Calculated properties

Formula; Space group; Theory; Remark; Result
NiInCr4Se8; F-43m; r²SCAN; without scattering by spins; "aa component of the lattice thermal conductivity tensor at room temperature (BTE with r2SCAN force constants) 8.36 W/mK; lattice thermal conductivity along the b axis at room temperature (BTE, r2SCAN) 8.36 W/mK; κL along c at room temperature (r2SCAN-BTE) 8.36 W/mK; lattice contribution to the thermal conductivity at room temperature (directional average, single isotope per element, r2SCAN + BTE) 8.54 W/mK; phonon thermal conductivity κph in the direction where it is highest, from the Boltzmann equation with r2SCAN at room temperature 8.36 W/mK"
CdZnGe2P4; I-4; r2SCAN+rVV10; -; "mass density 4.43 g/cm^3; energy above the lowest-energy combination of other phases 12 meV/atom; crystal binding energy relative to isolated atoms 3.37 eV atom⁻¹"